{"compound": "Ag2CuSbO4", "space_group": "P4122, #91", "method": "r2SCAN+rVV10", "net magnetization [Bohr magnetons per atom]": 0.0}
{"compound": "CuSc2O4 (copper scandium oxide)", "space_group": "P21/c, #14", "method": "r2SCAN", "theoretical density [g/cm3]": 4.64, "ΔE vs. competing phases [meV/atom]": 54, "cohesive energy E_c [eV atom⁻¹]": 6.25}
{"compound": "V3Tc2O10 (vanadium technetium oxide)", "space_group": "P42/mnm, #136", "method": "r2SCAN+U", "atomic volume [A^3/atom]": 10}
{"compound": "CaNi2P4 (calcium nickel phosphide)", "space_group": "Fddd, #70", "method": "r2SCAN", "theoretical density [g/cm3]": 4.14, "ΔE vs. competing phases [meV/atom]": 25, "cohesive energy E_c [eV atom⁻¹]": 4.26, "Fermi-level density of states [per eV per atom]": 0.34}